DFT results

Mn₄Rh₄CoIr₃Si₄ (P-43m) by DFT-r2SCAN → density ρ 11.00 g/cm3, average distance from each atom to its closest neighbor 2.537 angstrom, unit-cell parameter a 5.927 angstrom, average distance d_avg from Co to the 8 nearest atoms 2.521 angstrom, average distance d_avg from Ir to the 8 nearest atoms 2.582 angstrom
CuSn₂GaO₄ (C2/m) by mBEEF → average electron effective mass 0.71 m_0
Mg₂PdSn₂ (I4₁/amd), (001) slab, t_film = 19.6 Å by HISS → computed bandgap energy 0.00 eV
LaAuSi (P-6m2) by PET-OMat-S (machine-learned potential) → min. optical phonon freq. at Γ (imag. as negative) 75.12 cm-1
V₁₁Ru (Immm), (001) slab, t_film = 18.7 Å by DFT-PBEsol → surface energy per unit area 2.90 J m⁻²
Pd₃In (Pmmn), (100) slab, t_film = 9.2 Å by DFT-PBEsol → work function φ 4.91 eV
YLu3Zn4P4O4 (Pm) by DFT-PBEsol → atomic volume 15.6 A^3/atom
indium niobate (P2/c), Hg_In, 1 in every 4 substituted by DFT-r2SCAN → total spin moment ms of the cell 1 Bohr magnetons, maximum spin magnetic moment on a single atom 0.206 Bohr magnetons
Ir2Si (Fm-3m), (110) surface, 11.9 Å film by DFT-PBEsol → work function φ 5.15 eV
MgZn₂O₃ (Pmn2₁), (010) slab, t_film = 9.6 Å by DFT-HSE06 → surface energy per unit area 1.38 J m⁻²
Pd7GaAs2Te2 (I4/mmm), Se substituting for Te, 1 in 4 by AM05 (remark: doubtful: it includes the strain energy of another functional's geometry) → energy of substitution 0.17 eV
Pt4SSe7 (P3m1), P substituting for Se (site 1 of 7), 1 in 21 by vdW-DF-cx → near-Fermi-level density of states (DOS, window half-width ≈ 0.4 eV) 0.224 states/eV per atom
MnGeO3 (C2/c), (001) surface, 7.7 Å film by DFT (LDA) (remark: not the ground state) → ionisation energy 5.02 eV
gadolinium tritelluride (Cmcm), two-dimensional crystal, 1 layer thick by HSE03 → computed bandgap energy 0.00 eV
Sr₂ScRuO₆ (R-3), neutral Ru_Sr, 30-atom cell, chemical potentials of the pure elements by DFT-r2SCAN (remark: not the ground state; doubtful) → formation energy 7.59 eV
LiErS₂ (R-3m) by MS-PBEl (remark: doubtful: it includes the strain energy of another functional's geometry) → E_form -1.92 eV/atom